Calculated properties

According to MACE-MPA-0 (machine-learned potential), trigonal AlGa2B3N3P3 (P31m) has a formation energy of -0.44 eV/atom.
At the DFT-r2SCAN level, a 2D sheet of Bi2OS2 shows a formation energy of -0.66 eV/atom.